C substituting for B in c-boron nitride (uncharged, spin magnetic moment 1 μ_B) was studied in r2SCAN, where its C-N bond length (3 nearest N atoms) equals 1.46 Å, its C–N bond-stretching force constant (3 nearest N neighbours) equals 16.7 eV/Å², its distance between C and its 4th closest N neighbour equals 2.05 Å and its C–N stretching force constant for the 4th nearest N atom equals 6.1 eV/Å².
A surface O atom (bonded to Si, and to Zr of the adsorbate; 0.3 Å below the adsorbate-free surface's top heavy atom) beside the adsorbed product of the step O-SiMe3* + ZrCl4 → O-ZrCl3* + SiMe3Cl (earlier: SiMe3(NMe2) binds at O-H and loses NMe2 as HNMe2) on α-cristobalite SiO2(101) with 4.9 single silanols per nm² (coverage 0.61 per nm²) was studied in r²SCAN on r²SCAN+rVV10 geometries (remark: the product may have lower forms), where its Bader effective charge of oxygen in the ground state equals -1.43 e and its final-state Bader charge of O, including the core-hole charge equals -0.83 e.
Within transition-state theory with Eckart tunneling on r²SCAN-D4//ωB97X-D3(BJ), the gas-phase abstraction MoOCl4 + H → MoOCl3 + HCl (remark: not checked against measurements) is found to have a log₁₀[k_∞(100 °C)/(cm³ molec⁻¹ s⁻¹)] of -8.8, a log₁₀[k_∞(200 °C)/(cm³ molec⁻¹ s⁻¹)] of -8.9, a log₁₀[k_∞(300 °C)/(cm³ molec⁻¹ s⁻¹)] of -9.0 and a log₁₀[k_∞(400 °C)/(cm³ molec⁻¹ s⁻¹)] of -9.0.
Within r²SCAN+rVV10, wurtzite AlN with Gd on 33.3% of the cation sites ((0001) film at 0% biaxial strain, one quasi-random Al32Gd16N48 cell) (remark: this method missed its lab check) is found to have a high-frequency relative permittivity ε_∞ perpendicular to c of 5.44 and an electronic contribution-only relative permittivity ε_∞,33, 3 ∥ c of 5.48.